Simulation summary

Calculations on LaPt<sub>2</sub>Ge<sub>3</sub> (I4/mmm, #139) with r2SCAN yield a L* of 73, an a* of 3, a colour coordinate b* of -2 and a colour coordinate C* (CIELAB) of 3.

Calculations on HgCdSe<sub>2</sub> (Cm, #8) with r²SCAN+rVV10 yield a Hg 5d orbital occupancy per atom of 10, a Hg 5d-band center vs. VBM (occupied states) of -6.44 eV, a Cd 4d orbital occupancy per atom of 10, a Cd 4d-band center vs. VBM (occupied states) of -8.12 eV, a Se 4p orbital occupancy per atom of 5.1 and a Se 4p-band center vs. VBM (occupied states) of -2.28 eV.

With r²SCAN+rVV10, we obtain for RbYSnCl<sub>6</sub> (P312, #149) a volume per atom of 33.3 Å^3/atom.

With r2SCAN, we obtain for Y<sub>5</sub>Si<sub>3</sub>C (P6<sub>3</sub>/mcm, #193) a volume per atom of 22.2 Å^3/atom.

With r²SCAN+U+rVV10, we obtain for Rb<sub>2</sub>MnBr<sub>4</sub> (I4/mmm, #139) a m<sub>e</sub>* of 0.50 m0.

With r2SCAN, we obtain for Ti2Mn3Al (P4/mmm) a mean Bader effective charge Q<sub>B</sub> of Ti of 1.04 e, a mean Bader effective charge Q<sub>B</sub> of Mn of -0.81 e and a mean Bader effective charge Q<sub>B</sub> of Al of 0.36 e.

Calculations on WPd<sub>4</sub>Cu (Pmmm, #47) with r2SCAN yield a PDOS(E<sub>F</sub>) of tungsten 5d orbitals per eV per atom of W of 1.00, a PDOS(E<sub>F</sub>) of palladium 4d orbitals per eV per atom of Pd of 0.34 and a PDOS(E<sub>F</sub>) of copper 3d orbitals per eV per atom of Cu of 0.17.

With r2SCAN, we obtain for Ti<sub>2</sub>CoZn (P4/mmm, #123) a volume per atom of 14.4 Å^3/atom.

Calculations on Tl<sub>4</sub>Pm<sub>3</sub>BiS<sub>8</sub> (R-3m, #166) with r²SCAN+rVV10 yield a volume per atom of 27.1 Å^3/atom.

Calculations on LaMgPd (Pnma, #62) with r2SCAN yield a principal component of the electric field gradient at the lanthanum site of 6.38 ×10²¹ V/m², a (V<sub>xx</sub> − V<sub>yy</sub>)/V<sub>zz</sub> at the La site of 0.91, a size of the La NMR quadrupolar coupling C<sub>Q</sub> of 31.8 MHz, a maximum lanthanum nuclear quadrupole resonance (NQR) frequency of 6.20 MHz, a principal component of the electric field gradient at the magnesium site of -0.28 ×10²¹ V/m² and a (V<sub>xx</sub> − V<sub>yy</sub>)/V<sub>zz</sub> at the Mg site of 0.36.

With r²SCAN+rVV10, we obtain for La<sub>6</sub>Bi<sub>2</sub>AsSe<sub>3</sub> (C2/m, #12) a mean La Bader volume of 24.1 Å³, a mean Bi Bader volume of 43.6 Å³, a mean As Bader volume of 36.5 Å³ and a mean Se Bader volume of 34.7 Å³.

With r²SCAN+rVV10, we obtain for NaAuNpSe3 (Cmcm) an Au 5d orbital occupancy per atom of 9.5, an Au 5d-band center vs. VBM (occupied states) of -3.97 eV, a Np 6d orbital occupancy per atom of 2.4, a Np 5f orbital occupancy per atom of 4.0, a Np 5f-band center vs. VBM (occupied states) of -0.90 eV and a Se 4p orbital occupancy per atom of 4.5.

Calculations on La<sub>9</sub>B<sub>3</sub>C<sub>6</sub>I<sub>5</sub> (Pmmn, #59) with r2SCAN yield a distance between the nearest boron and carbon atoms of 1.48 angstrom, a distance between the nearest lanthanum and carbon atoms of 2.46 angstrom, a distance between the nearest lanthanum and boron atoms of 2.65 angstrom and a distance between the nearest lanthanum and iodine atoms of 3.32 angstrom.

With r2SCAN, we obtain for Dy<sub>5</sub>Pd<sub>2</sub>In<sub>4</sub> (Pbam, #55) a plasma energy ħω_p of 2.78 eV, an rms Fermi velocity ⟨v_F²⟩^(1/2) of 3.37 ×10⁵ m/s, an interconnect figure of merit ρλ of 24.3 ×10⁻¹⁶ Ω m², a minimum plasma frequency of 1.76 eV, a highest plasma frequency ω<sub>p</sub> in any direction of 3.85 eV and a ρ<sub>0λ</sub> along the best axis of 15.0 ×10⁻¹⁶ Ω m².

Calculations on LaGaSe2 (Pmc21) with r²SCAN+rVV10 yield a volume per atom of 24.7 Å^3/atom.

With r²SCAN+U, we obtain for Bi<sub>2</sub>NiHfO<sub>6</sub> (P2<sub>1</sub>/c, #14) a C<sub>11</sub> of 246 GPa, a C<sub>12</sub> of 116 GPa, a C<sub>13</sub> of 118 GPa, a C<sub>22</sub> of 236 GPa, a C<sub>23</sub> of 122 GPa and a C<sub>33</sub> of 240 GPa.